PBEsol+DMFT predicts that a (1 0 0) slab of tetragonal Cd1 Co1 O1 S1 [P4/nmm, no. 129] (11.2 Å thin film) has a computed Eg of 0.00 eV. r2SCAN predicts that a (1 0 0) slab of tetragonal uranium oxysulfide [P4/nmm, no. 129] (3.7 Å thin film) (remark: doubtful) has a work function Φ of 4.46 eV. HSE06 predicts that a (0 1 0) slab of monoclinic O6 Pb1 Sn1 Sr2 [P2₁/c, no. 14] (11.8 Å thin film) has a surface energy γ of 1.08 J m⁻². LDA predicts that Hg_{Al} in hexagonal Al1 B1 Ba1 F2 O3 [P6̄2c, no. 190] (site fraction 1/6) has a total spin magnetic moment of the cell of 1 Bohr magnetons and a maximum local spin moment of 0.139 Bohr magnetons.